{"formula": "PdNiGe", "sg": "Amm2, No. 38", "xc": "DFT-PBE", "volume per atom [A^3/atom]": 14}